Calculated properties

## hexagonal boron nitride, complex formed by a B-on-N antisite defect and a B-on-N antisite defect, at the measured lattice, charge +1, spin 1/2, about Cs symmetry, nucleus: B with 2 N at 1.41 to 1.42 Å and 1 B at 1.62 Å, 1.62 Å from the atom with the most spin, mean of 2 alike
r2SCAN on HSE06 geometries results
remark: in a test radical the isotropic part was over 25% off the all-electron value
isotropic hyperfine parameter a for ¹¹B: -12.3 MHz
axial part b of the boron-11 hyperfine tensor (where A∥ = a + 2b): -0.95 MHz